| formula | system | theory | remark | E$_a$ relative to separately adsorbed reactants [eV] |
|---|---|---|---|---|
| the reaction Ru(chd)(CO)3* + O* → Ru(CO)3* + cyclo[CH(O)CH2CH2CHCHCH]* on Ru(0001) precovered with 5.0 O per nm² | 1.59 nm² cell, chd: 1,3-cyclohexadiene | RPBE//rev-vdW-DF2 | the layer rearranges into a higher form than its reference, and a lower one may exist; only an estimate, as no saddle converged | 3.16 |
| the reaction Mo(CH2CHCH2)Cp(CO)2* + H* → MoCp(CO)2* + CH3CHCH2* on Mo(111) | - | rev-vdW-DF2 | this method missed its lab check; the path may rise further; only an estimate, as no saddle converged | 0.91 |